Relaxed structures from a DFT study of a free-standing (-111) film of 6 cation layers cut from monoclinic (P21/c) Hf0.5Zr0.5O2; Hf and Zr in alternate planes, bare, doped with 2 Sm for Hf and 1 O vacancy per 44 Å² cell

They can include metastable forms, forms that only their symmetry keeps from distorting, and reference structures, such as a clean host or a free molecule. Many lattices were held, and may come from another functional. Learned potentials proposed many of the starting structures, and made any amorphous part.

A film (10 Hf, 47 O, 2 Sm and 12 Zr atoms), relaxed in r2SCAN+rVV10:
71
Lattice="6.7262 0 0 3.2387 6.5365 0 0 0 32" pbc="T T F"
O 8.497 4.369 6.976
O 5.553 3.522 7.421
O 0.268 0.192 7.521
O 3.399 2.332 7.836
Zr 3.531 4.466 7.838
Hf 5.386 1.576 8.137
O 7.271 6.511 8.164
Zr 2.074 0.869 8.402
Hf 7.135 4.462 8.424
O 7.335 2.321 8.918
O 5.159 5.42 9.12
O 2.353 4.54 9.463
O 5.121 1.879 10.092
O 2.368 1.153 10.483
O 6.883 4.265 10.699
Zr 7.103 2.079 11.025
O 0.192 0.02 11.128
Hf 5.375 5.639 11.253
Zr 8.845 5.008 11.446
O 4.087 4.088 11.587
Hf 3.854 2.07 11.722
O 7.327 6.427 12.018
O 1.9 2.973 12.238
O 5.785 2.164 12.591
O 5.148 6.082 13.268
O 9.09 5.276 13.657
O 3.618 1.858 13.858
Zr 7.097 6.187 14.174
O 6.91 4.143 14.267
Hf 2.125 3.269 14.43
Zr 5.604 2.593 14.597
O 7.563 1.698 14.724
Hf 3.864 6.209 14.855
O 4.095 4.018 15.166
O 5.379 0.584 15.39
O 5.798 6.286 15.764
O 1.905 3.681 16.412
O 5.855 2.878 16.806
O 3.619 5.996 17.007
Zr 3.878 3.795 17.308
O 3.679 1.748 17.435
Hf 5.616 0.864 17.584
Zr 2.364 0.201 17.768
O 7.567 5.833 17.891
Hf 7.341 3.806 18.008
O 0.851 1.617 18.331
O 5.378 4.724 18.551
O 2.563 3.886 18.873
O 5.405 1.25 19.587
O 2.61 0.485 19.996
O 7.104 3.595 20.152
Zr 7.327 1.392 20.509
O 3.703 5.88 20.644
Zr 2.381 4.317 20.848
Hf 5.623 5.005 20.768
O 4.323 3.423 20.996
Hf 4.126 1.415 21.184
O 7.613 5.759 21.406
O 2.106 2.332 21.723
O 6.071 1.526 22.119
O 5.521 5.212 22.834
O 2.565 4.569 22.995
O 3.766 1.108 23.257
Zr 7.509 5.52 23.513
Zr 2.315 2.534 23.891
Sm 5.722 1.987 24.329
O 7.276 3.701 24.398
Sm 3.993 5.442 24.498
O 1.217 1.115 24.72
O 8.681 6.343 24.933
O 3.85 3.211 25.024

A film (10 Hf, 47 O, 2 Sm and 12 Zr atoms), relaxed in r2SCAN+rVV10:
71
Lattice="6.7262 0 0 3.2387 6.5365 0 0 0 32" pbc="T T F"
O 8.504 4.356 6.98
O 5.561 3.509 7.424
O 0.275 0.177 7.523
O 3.407 2.317 7.836
Zr 3.538 4.451 7.842
Hf 5.394 1.561 8.139
O 7.28 6.496 8.171
Zr 2.082 0.854 8.404
Hf 7.142 4.447 8.428
O 7.343 2.306 8.92
O 5.167 5.406 9.122
O 2.362 4.522 9.468
O 5.129 1.867 10.094
O 2.376 1.139 10.485
O 6.891 4.251 10.703
Zr 7.112 2.064 11.027
O 0.2 0.006 11.128
Hf 5.383 5.625 11.256
Zr 8.852 4.994 11.449
O 4.096 4.074 11.594
Hf 3.863 2.055 11.723
O 7.335 6.413 12.019
O 1.908 2.959 12.24
O 5.794 2.146 12.593
O 5.155 6.073 13.27
O 9.097 5.265 13.658
O 3.626 1.844 13.859
Zr 7.105 6.174 14.176
O 6.917 4.129 14.262
Hf 2.133 3.256 14.427
Zr 5.612 2.579 14.598
O 0.847 1.686 14.73
Hf 3.87 6.196 14.858
O 4.103 4.005 15.162
O 5.388 0.571 15.394
O 5.807 6.264 15.767
O 1.912 3.677 16.408
O 5.86 2.87 16.806
O 3.625 5.984 17.009
Zr 3.886 3.785 17.302
O 3.687 1.735 17.419
Hf 5.621 0.853 17.593
Zr 2.371 0.197 17.768
O 7.578 5.823 17.904
Hf 7.349 3.792 18.001
O 0.854 1.609 18.323
O 5.383 4.714 18.552
O 2.574 3.854 18.866
O 5.402 1.265 19.598
O 2.627 0.478 19.98
O 7.105 3.589 20.14
Zr 7.348 1.389 20.511
O 3.688 5.872 20.568
Hf 5.612 5.009 20.732
Zr 2.374 4.304 20.831
O 4.346 3.432 21.041
Hf 4.145 1.413 21.204
O 7.561 5.725 21.422
O 2.157 2.325 21.659
O 6.131 1.525 22.147
O 5.389 5.38 22.832
O 2.568 4.667 22.955
O 3.882 1.074 23.296
Zr 7.449 5.518 23.528
Sm 2.315 2.524 24.004
Zr 3.911 5.455 24.283
Sm 5.746 1.942 24.394
O 7.124 3.735 24.377
O 1.141 0.817 24.82
O 8.749 6.207 24.921
O 4.103 3.588 25.02

A film (10 Hf, 47 O, 2 Sm and 12 Zr atoms), relaxed in r2SCAN+rVV10:
71
Lattice="6.7262 0 0 3.2387 6.5365 0 0 0 31.9" pbc="T T F"
O 8.496 4.292 6.999
O 5.548 3.461 7.448
O 0.262 0.144 7.549
O 3.394 2.302 7.945
Zr 3.525 4.42 7.866
O 7.246 6.459 8.122
Hf 5.379 1.519 8.169
Zr 2.068 0.811 8.436
Hf 7.129 4.415 8.443
O 7.333 2.269 8.96
O 5.155 5.366 9.149
O 2.327 4.569 9.476
O 5.129 1.747 10.131
O 2.366 1.069 10.522
O 6.882 4.203 10.725
Zr 7.097 2.009 11.062
Hf 5.375 5.562 11.292
O 3.442 6.5 11.253
O 4.062 4.007 11.528
Zr 8.845 4.933 11.476
Hf 3.855 2 11.754
O 7.331 6.35 12.08
O 1.897 2.905 12.267
O 5.766 2.2 12.608
O 5.175 5.845 13.331
O 9.086 5.15 13.706
O 3.628 1.756 13.879
Zr 7.1 6.076 14.222
Hf 2.13 3.144 14.47
O 6.933 4.058 14.516
O 0.799 1.561 14.585
Zr 5.607 2.47 14.649
Hf 3.873 6.094 14.898
O 4.097 3.896 15.245
O 5.383 0.461 15.456
O 5.784 6.413 15.785
O 1.967 3.227 16.482
O 5.809 2.628 16.859
O 3.648 5.825 17.03
Zr 3.86 3.595 17.406
Hf 5.674 0.639 17.68
O 7.522 5.641 17.701
Zr 2.36 0.015 17.829
Hf 7.342 3.627 18.03
O 3.835 1.587 18.162
O 0.826 1.507 18.417
O 5.378 4.562 18.532
O 2.511 3.855 18.856
O 5.789 0.25 19.761
O 2.309 0.126 19.994
O 7.037 3.473 20.153
Zr 0.672 1.331 20.655
Sm 4.071 1.4 20.858
O 4.219 3.561 21.02
Sm 9.004 4.601 20.956
Zr 5.65 4.826 20.971
O 7.285 5.857 21.803
O 2.049 2.226 21.882
O 4.005 6.018 21.971
O 6.083 1.841 22.077
O 5.79 4.403 23.208
O 3.967 1.337 23.317
O 8.828 4.43 23.366
Zr 7.282 5.905 23.814
Hf 2.348 2.446 23.919
Hf 3.936 5.437 23.939
Zr 5.665 2.382 23.961
O 5.879 0.159 24.543
O 2.195 0.128 24.575
O 3.973 3.459 24.78
O 7.376 2.606 24.901

A film (10 Hf, 47 O, 2 Sm and 12 Zr atoms), relaxed in r2SCAN+rVV10:
71
Lattice="6.7262 0 0 3.2387 6.5365 0 0 0 32" pbc="T T F"
O 8.512 4.368 6.984
O 5.567 3.53 7.432
O 0.28 0.21 7.531
Zr 3.543 4.482 7.848
O 3.412 2.359 7.889
Hf 5.4 1.586 8.15
O 7.272 6.525 8.135
Zr 2.086 0.88 8.416
Hf 7.147 4.479 8.43
O 7.351 2.335 8.939
O 5.171 5.433 9.13
O 2.353 4.606 9.464
O 5.143 1.84 10.11
O 2.384 1.146 10.502
O 6.899 4.274 10.709
Zr 7.114 2.082 11.045
O 0.215 0.034 11.21
Hf 5.392 5.637 11.272
O 4.083 4.083 11.534
Zr 8.861 5.007 11.458
Hf 3.875 2.073 11.736
O 7.348 6.425 12.054
O 1.914 2.977 12.25
O 5.787 2.25 12.597
O 5.186 5.95 13.305
O 9.102 5.236 13.685
O 3.644 1.833 13.864
Zr 7.115 6.157 14.2
Hf 2.146 3.225 14.441
O 6.946 4.133 14.464
O 0.82 1.643 14.591
Zr 5.623 2.548 14.639
Hf 3.881 6.176 14.881
O 4.111 3.979 15.217
O 5.393 0.543 15.452
O 5.802 6.45 15.762
O 1.977 3.333 16.455
O 5.851 2.738 16.849
O 3.655 5.924 17.009
Zr 3.877 3.687 17.369
Hf 5.672 0.727 17.693
O 7.541 5.724 17.748
Zr 2.379 0.148 17.787
O 3.815 1.674 17.94
Hf 7.388 3.696 18.013
O 0.813 1.557 18.42
O 5.396 4.675 18.531
O 2.555 3.958 18.834
O 5.748 0.366 19.856
O 2.398 0.308 19.957
O 7.077 3.478 20.116
Zr 0.694 1.385 20.687
Zr 5.624 4.883 20.697
O 4.288 3.539 20.974
Sm 2.309 4.646 20.981
Sm 4.076 1.337 21.248
O 2.087 2.38 21.876
O 7.058 5.53 21.992
O 4.215 6.051 21.955
O 6.104 1.825 22.24
O 2.425 4.641 23.272
O 3.88 1.179 23.552
Hf 2.402 2.665 23.873
Zr 7.395 5.618 24.087
Hf 3.999 5.73 24.076
Zr 5.824 2.06 24.211
O 1.08 1.191 24.294
O 7.258 3.55 24.484
O 4.231 3.478 24.573
O 5.757 0.033 24.984
O 5.719 5.67 25.016

A film (10 Hf, 47 O, 2 Sm and 12 Zr atoms), relaxed in r2SCAN+rVV10:
71
Lattice="6.7262 0 0 3.2387 6.5365 0 0 0 32" pbc="T T F"
O 8.56 4.384 7.023
O 5.61 3.561 7.473
O 0.326 0.25 7.57
Zr 3.586 4.526 7.893
O 3.458 2.415 8.004
O 4.061 0.027 8.114
Hf 5.441 1.621 8.194
Zr 2.131 0.912 8.459
Hf 7.19 4.521 8.465
O 7.397 2.373 8.987
O 5.219 5.47 9.173
O 2.381 4.707 9.495
O 5.199 1.819 10.159
O 2.43 1.16 10.548
O 6.946 4.303 10.746
Zr 7.162 2.106 11.087
O 0.272 0.065 11.315
Hf 5.439 5.656 11.319
O 4.118 4.1 11.519
Zr 8.908 5.03 11.502
Hf 3.919 2.097 11.777
O 7.395 6.444 12.116
O 1.962 3.002 12.29
O 5.825 2.333 12.626
O 5.249 5.888 13.364
O 9.15 5.223 13.735
O 3.695 1.845 13.896
Zr 7.166 6.157 14.255
Hf 2.196 3.221 14.503
O 0.856 1.643 14.561
O 7.008 4.145 14.602
Zr 5.672 2.557 14.67
Hf 3.936 6.181 14.916
O 4.161 3.977 15.287
O 5.456 0.554 15.464
O 2.597 0.017 15.796
O 2.051 3.221 16.52
O 5.856 2.677 16.892
O 3.715 5.892 17.039
Zr 3.941 3.677 17.438
O 7.589 5.711 17.604
Hf 5.74 0.696 17.701
Zr 2.431 0.097 17.834
Hf 7.42 3.698 18.042
O 3.898 1.668 18.278
O 0.874 1.535 18.449
O 5.497 4.666 18.491
O 2.549 4.043 18.823
O 5.665 0.291 19.794
O 2.582 0.148 20.048
O 7.192 3.6 20.234
O 4.434 3.405 20.504
Zr 4.137 1.411 20.68
Sm 0.703 1.374 20.863
Sm 2.443 4.53 20.983
Zr 5.759 4.824 21
O 4.093 5.85 21.816
O 2.618 2.222 21.926
O 7.385 5.794 22.031
O 5.452 1.694 22.175
O 5.595 4.279 23.215
O 0.83 1.275 23.411
O 2.622 4.366 23.442
Hf 4.081 5.839 23.818
Hf 2.405 2.41 23.981
Zr 7.431 5.358 24.036
Zr 5.818 2.269 24.053
O 2.633 0.005 24.617
O 5.741 0.065 24.64
O 7.468 3.383 24.86
O 4.095 2.467 24.977

A film (10 Hf, 47 O, 2 Sm and 12 Zr atoms), relaxed in r2SCAN+rVV10:
71
Lattice="6.7262 0 0 3.2387 6.5365 0 0 0 32.1" pbc="T T F"
O 8.495 4.399 7.011
O 5.55 3.561 7.456
O 0.264 0.241 7.562
O 3.396 2.391 7.928
Zr 3.526 4.516 7.875
O 4.018 0.019 8.161
Hf 5.383 1.619 8.179
Zr 2.072 0.909 8.447
Hf 7.13 4.509 8.458
O 7.335 2.367 8.967
O 5.157 5.462 9.159
O 2.336 4.639 9.491
O 5.128 1.872 10.14
O 2.368 1.176 10.531
O 6.883 4.304 10.738
Zr 7.099 2.114 11.072
O 0.2 0.065 11.235
Hf 5.376 5.667 11.303
Zr 8.846 5.04 11.485
O 4.068 4.114 11.566
Hf 3.858 2.103 11.765
O 7.332 6.455 12.08
O 1.9 3.008 12.278
O 5.773 2.276 12.626
O 5.169 5.99 13.332
O 9.085 5.271 13.713
O 3.627 1.861 13.891
Zr 7.098 6.189 14.227
Hf 2.133 3.257 14.466
O 6.933 4.162 14.476
O 7.537 1.678 14.629
Zr 5.613 2.58 14.664
Hf 3.86 6.209 14.91
O 4.103 4.008 15.23
O 5.38 0.585 15.477
O 5.777 6.459 15.789
O 1.969 3.395 16.479
O 5.846 2.797 16.894
O 3.627 5.934 17.032
Zr 3.884 3.728 17.378
Hf 5.623 0.751 17.718
O 7.527 5.726 17.707
Zr 2.373 0.167 17.806
O 3.765 1.695 17.818
Hf 7.409 3.729 18.036
O 0.796 1.538 18.393
O 5.374 4.719 18.61
O 2.579 4.006 18.866
O 5.471 0.441 19.913
O 2.643 0.319 20.042
O 7.177 3.597 20.166
Sm 0.691 1.361 20.719
Zr 5.69 4.854 20.727
O 4.431 3.263 20.846
Sm 2.402 4.561 21.039
Zr 4.093 1.294 21.387
O 2.304 2.361 21.96
O 7.173 5.592 21.991
O 4.314 5.772 22.084
O 5.909 1.653 22.386
O 2.399 4.562 23.377
O 3.8 1.081 23.572
Hf 2.363 2.584 23.961
Zr 7.367 5.545 24.108
Hf 3.976 5.635 24.18
O 1.03 1.097 24.349
Zr 5.748 1.96 24.33
O 7.174 3.46 24.447
O 4.156 3.343 24.736
O 5.704 5.563 25.089
O 8.926 6.486 25.079

A film (10 Hf, 47 O, 2 Sm and 12 Zr atoms), relaxed in r2SCAN+rVV10:
71
Lattice="6.7262 0 0 3.2387 6.5365 0 0 0 32.4" pbc="T T F"
O 8.548 4.286 7.002
O 5.603 3.435 7.449
O 0.32 0.096 7.558
O 3.454 2.234 7.848
Zr 3.582 4.376 7.865
Hf 5.442 1.487 8.176
O 7.336 6.42 8.237
Zr 2.128 0.785 8.434
Hf 7.188 4.365 8.452
O 7.387 2.23 8.939
O 5.216 5.33 9.151
O 2.409 4.419 9.491
O 5.181 1.824 10.129
O 2.413 1.084 10.51
O 6.931 4.16 10.726
Zr 7.164 1.988 11.066
O 3.475 6.46 11.114
Hf 5.43 5.554 11.26
Zr 8.878 4.921 11.46
O 4.152 4.003 11.631
Hf 3.922 1.982 11.755
O 7.352 6.346 12
O 1.953 2.882 12.283
O 5.881 2.003 12.667
O 5.102 6.021 13.293
O 9.121 5.172 13.645
O 3.716 1.916 13.887
O 6.99 3.951 14.291
Sm 7.125 6.144 14.337
Hf 2.198 3.19 14.484
Zr 5.65 2.582 14.658
Zr 3.788 6.143 14.754
O 1.126 1.564 14.94
O 4.154 4.017 15.255
O 5.559 0.652 15.382
O 1.993 3.735 16.504
O 5.858 2.984 16.894
O 4.097 6.051 16.868
O 7.104 5.809 17.121
Zr 3.91 3.88 17.41
Sm 5.658 0.728 17.679
O 3.608 1.879 17.723
Hf 7.322 3.911 18.038
Zr 2.356 0.322 18.061
O 0.909 1.77 18.552
O 5.41 4.807 18.771
O 2.454 4.618 18.865
O 5.426 1.164 19.887
O 2.629 0.506 20.139
O 7.18 3.684 20.254
Zr 7.314 1.49 20.665
O 4.234 3.473 20.945
Hf 5.63 5.017 20.92
Zr 2.354 4.474 21.038
O 3.737 6.007 20.971
Hf 4.118 1.448 21.378
O 7.539 5.802 21.702
O 2.146 2.394 21.872
O 6.02 1.872 22.285
O 5.409 5.167 22.939
O 2.563 4.592 23.216
O 3.869 1.175 23.47
Hf 2.402 2.629 23.939
Zr 7.289 5.533 24.014
O 1.092 1.053 24.228
Zr 5.838 1.916 24.278
O 7.281 3.473 24.481
Hf 4.156 5.508 24.469
O 4.142 3.324 24.884
O 8.935 6.491 24.973
O 5.896 5.694 25.398

A film (10 Hf, 47 O, 2 Sm and 12 Zr atoms), relaxed in r2SCAN+rVV10:
71
Lattice="6.7262 0 0 3.2387 6.5365 0 0 0 32.3" pbc="T T F"
O 8.596 4.227 7.001
O 5.595 3.477 7.404
O 0.348 0.167 7.491
O 7.245 6.506 7.847
Zr 3.596 4.457 7.891
Hf 5.454 1.526 8.108
O 3.487 2.395 8.233
Zr 2.14 0.826 8.393
Hf 7.184 4.461 8.397
O 7.397 2.305 8.913
O 5.248 5.397 9.133
O 9.05 4.906 9.431
O 5.273 1.499 10.077
O 2.357 0.999 10.485
O 6.955 4.181 10.667
Zr 7.162 1.983 11.039
O 4.064 3.995 11.271
Hf 5.463 5.507 11.322
Zr 8.868 4.941 11.457
Hf 3.924 1.996 11.61
O 3.612 6.474 11.776
O 7.34 6.417 12.015
O 1.978 2.927 12.173
O 5.79 2.266 12.442
O 5.595 5.109 13.398
O 3.661 1.796 13.74
O 8.669 5 13.731
Zr 7.143 6.338 14.244
Zr 2.262 3.131 14.511
O 0.923 1.757 14.59
Sm 5.665 2.826 14.614
Sm 3.823 6.12 14.746
O 3.921 3.921 15.4
O 5.323 0.631 15.46
O 5.891 6.189 15.798
O 8.346 3.734 16.381
O 5.737 2.899 17.003
O 3.573 6.006 17.124
O 3.542 1.763 17.442
Zr 3.774 3.821 17.484
Hf 5.54 0.875 17.631
Zr 2.283 0.212 17.826
O 7.482 5.867 18.02
Hf 7.238 3.836 18.105
O 7.497 1.639 18.399
O 5.289 4.748 18.654
O 2.437 3.869 18.986
O 5.306 1.297 19.648
O 2.505 0.51 20.028
O 7.002 3.606 20.264
Zr 7.252 1.411 20.528
O 3.557 5.912 20.645
Hf 5.51 5.018 20.818
Zr 2.239 4.391 21.021
O 4.211 3.448 21.104
Hf 4.019 1.403 21.235
O 7.441 5.774 21.565
O 2.037 2.321 21.792
O 5.965 1.581 22.166
O 5.239 5.43 22.798
O 2.47 4.591 23.142
O 3.764 1.169 23.352
Hf 2.305 2.599 23.838
Zr 7.176 5.55 23.889
Zr 5.725 1.893 24.141
O 7.108 3.475 24.134
O 1.007 1.098 24.365
Hf 4.05 5.523 24.392
O 4.06 3.315 24.751
O 8.817 6.475 24.865
O 5.814 5.607 25.299

A film (10 Hf, 47 O, 2 Sm and 12 Zr atoms), relaxed in r2SCAN+rVV10:
71
Lattice="6.7262 0 0 3.2387 6.5365 0 0 0 32.3" pbc="T T F"
O 8.631 4.244 6.998
O 5.631 3.493 7.402
O 0.383 0.183 7.489
O 7.282 6.52 7.848
Zr 3.631 4.472 7.887
Hf 5.49 1.542 8.106
O 3.522 2.41 8.224
Zr 2.176 0.84 8.391
Hf 7.219 4.476 8.395
O 7.433 2.321 8.911
O 5.283 5.411 9.131
O 9.087 4.918 9.43
O 5.308 1.52 10.075
O 2.395 1.016 10.482
O 6.992 4.197 10.666
Zr 7.198 1.999 11.037
O 4.101 4.011 11.273
Hf 5.5 5.524 11.32
Zr 8.904 4.957 11.455
Hf 3.961 2.012 11.61
O 3.648 6.49 11.769
O 7.378 6.434 12.013
O 2.014 2.942 12.172
O 5.828 2.281 12.441
O 5.631 5.131 13.397
O 3.7 1.811 13.74
O 8.707 5.016 13.731
Zr 7.182 6.354 14.244
Zr 2.302 3.148 14.513
O 0.964 1.773 14.595
Sm 5.704 2.839 14.614
Sm 3.864 6.135 14.749
O 3.964 3.936 15.401
O 5.363 0.646 15.461
O 5.933 6.203 15.8
O 8.392 3.75 16.384
O 5.783 2.915 17.005
O 3.618 6.021 17.127
O 3.588 1.779 17.445
Zr 3.821 3.837 17.486
Hf 5.586 0.89 17.633
Zr 2.33 0.228 17.827
O 7.528 5.883 18.021
Hf 7.285 3.851 18.108
O 7.544 1.655 18.401
O 5.336 4.763 18.656
O 2.484 3.885 18.988
O 5.354 1.31 19.651
O 2.553 0.524 20.03
O 7.05 3.619 20.266
Zr 7.3 1.425 20.53
O 3.606 5.926 20.65
Hf 5.558 5.032 20.821
Zr 2.288 4.404 21.023
O 4.259 3.461 21.105
Hf 4.067 1.416 21.238
O 7.491 5.788 21.567
O 2.086 2.334 21.794
O 6.014 1.594 22.169
O 5.289 5.442 22.801
O 2.521 4.604 23.144
O 3.814 1.181 23.355
Hf 2.356 2.612 23.841
Zr 7.227 5.562 23.891
Zr 5.776 1.905 24.143
O 7.158 3.487 24.135
O 1.058 1.11 24.37
Hf 4.1 5.534 24.395
O 4.111 3.327 24.753
O 8.867 6.486 24.868
O 5.865 5.618 25.302

A film (10 Hf, 47 O, 2 Sm and 12 Zr atoms), relaxed in r2SCAN+rVV10:
71
Lattice="6.7262 0 0 3.2387 6.5365 0 0 0 32.6" pbc="T T F"
O 8.566 4.37 7
O 5.618 3.536 7.452
O 0.347 0.185 7.563
Zr 3.606 4.474 7.847
O 3.468 2.33 7.858
Hf 5.452 1.578 8.172
O 7.342 6.508 8.208
Zr 2.146 0.877 8.456
Hf 7.204 4.459 8.454
O 7.401 2.323 8.95
O 5.229 5.424 9.182
O 2.438 4.529 9.475
O 5.176 1.876 10.115
O 2.44 1.157 10.538
O 6.953 4.276 10.723
Zr 7.154 2.089 11.083
O 0.291 0.014 11.203
Hf 5.441 5.648 11.292
Zr 8.93 4.975 11.441
O 4.168 4.096 11.611
Hf 3.922 2.102 11.773
O 7.398 6.423 12.013
O 1.949 3.001 12.286
O 5.842 2.141 12.589
O 5.288 5.963 13.476
O 9.202 5.304 13.583
O 3.606 1.821 13.893
Zr 7.312 6.233 14.062
Zr 2.155 3.257 14.645
O 7.109 4.319 14.577
Sm 5.629 2.682 14.793
O 1.038 1.603 14.913
Hf 3.814 6.173 14.885
O 5.423 0.439 15.43
O 3.947 4.104 15.418
O 1.883 3.569 16.716
O 4.082 6.096 16.967
O 5.751 2.973 17.14
O 7.129 5.759 17.532
Zr 3.799 3.84 17.612
Sm 5.593 0.722 17.832
O 3.54 1.835 17.892
Zr 2.306 0.271 18.27
Hf 7.243 3.854 18.276
O 7.559 1.699 18.77
O 5.265 4.769 18.977
O 2.416 4.493 19.077
O 5.336 1.085 20.061
O 2.536 0.45 20.352
O 7.085 3.631 20.45
Zr 7.225 1.416 20.861
Hf 5.535 4.958 21.121
O 4.155 3.406 21.167
O 3.643 5.942 21.189
Zr 2.269 4.407 21.25
Hf 4.036 1.383 21.569
O 7.452 5.735 21.902
O 2.054 2.334 22.068
O 5.933 1.799 22.477
O 5.322 5.105 23.142
O 2.473 4.526 23.421
O 3.78 1.108 23.663
Hf 2.314 2.56 24.135
Zr 7.198 5.466 24.215
O 1.003 0.984 24.421
Zr 5.749 1.848 24.471
O 7.192 3.404 24.68
Hf 4.067 5.442 24.67
O 4.056 3.255 25.078
O 8.845 6.427 25.174
O 5.807 5.628 25.6

A film (10 Hf, 47 O, 2 Sm and 12 Zr atoms), relaxed in r2SCAN+rVV10:
71
Lattice="6.7262 0 0 3.2387 6.5365 0 0 0 32.3" pbc="T T F"
O 8.613 4.303 6.999
O 5.666 3.463 7.444
O 0.387 0.114 7.554
O 3.517 2.255 7.841
Zr 3.649 4.399 7.857
Hf 5.501 1.508 8.158
O 7.394 6.438 8.209
Zr 2.194 0.799 8.435
Hf 7.251 4.389 8.448
O 7.448 2.251 8.932
O 5.276 5.352 9.169
O 2.482 4.454 9.484
O 5.232 1.821 10.109
O 2.482 1.09 10.507
O 6.996 4.198 10.712
Zr 7.214 2.015 11.048
O 3.562 6.487 11.175
Hf 5.502 5.576 11.294
Zr 8.943 4.95 11.449
O 4.217 4.034 11.677
Hf 3.98 1.99 11.755
O 7.425 6.362 12.035
O 2.017 2.912 12.238
O 5.912 2.063 12.606
O 5.312 6.108 13.377
O 9.127 5.223 13.602
O 3.714 1.796 13.893
O 6.999 4.078 14.206
Zr 7.22 6.097 14.292
Hf 2.237 3.205 14.405
Zr 5.667 2.599 14.622
Hf 3.836 6.163 14.731
O 1.027 1.663 14.895
O 4.206 4.065 15.052
O 5.531 0.576 15.186
O 2.059 3.949 16.275
O 6.697 6.042 16.421
O 5.606 2.792 16.73
O 3.901 6.051 16.76
Zr 3.835 3.902 17.342
Sm 5.455 0.632 17.586
O 3.396 1.951 17.763
Zr 2.2 0.328 17.911
Sm 7.249 3.788 17.914
O 7.418 1.561 18.463
O 5.328 4.869 18.62
O 2.448 4.721 18.796
O 5.309 1.083 19.786
O 2.527 0.464 20.026
O 7.092 3.604 20.263
Zr 7.201 1.413 20.605
O 4.147 3.428 20.794
Hf 5.545 4.981 20.832
Zr 2.27 4.422 20.959
O 3.658 5.964 20.992
Hf 4.007 1.396 21.283
O 7.444 5.772 21.609
O 2.075 2.328 21.787
O 5.9 1.814 22.195
O 5.339 5.049 22.851
O 2.458 4.518 23.126
O 3.771 1.104 23.391
Hf 2.304 2.555 23.854
Zr 7.195 5.461 23.926
O 0.99 0.972 24.091
Zr 5.739 1.844 24.189
O 7.191 3.396 24.417
Hf 4.063 5.435 24.364
O 4.044 3.258 24.795
O 8.846 6.419 24.885
O 5.795 5.637 25.301
